Calculated properties

1. TaRu2Al [P4/mmm], Pt substituting for Ru, 1 in 16: GGA-PBEsol a-axis length 3.082 Å, c-axis length 6.066 Å, average distance from the dopant site to its 14 nearest neighbors 2.853 Å, volumetric strain based on volume per atom 0.343 %
2. InGa4As4P [I-4]: GFN1-xTB (tight binding) elastic modulus C<sub>44</sub> 36.78 GPa, highest phonon frequency at q = 0 for the cell used in the calculation 321.7 cm^-1, mixing enthalpy with respect to I-4 InGa<sub>4</sub>As<sub>5</sub> and I-4 InGa<sub>4</sub>P<sub>5</sub> -9.020 meV per atom, Poisson's ratio from the Hill-averaged bulk and shear moduli 0.298, hardness (Vickers, empirical estimate) 4.388 GPa, aggregate compressional wave velocity V<sub>P</sub> 4.480 km s⁻¹